* Sn2Pb3Si3 [Amm2, orthorhombic]: MACE-MPA-0 (machine-learned potential) bulk elastic modulus 39 GPa
* WPt2Cu [Pmmm, orthorhombic]: EAM (force field) bulk elastic modulus 204 GPa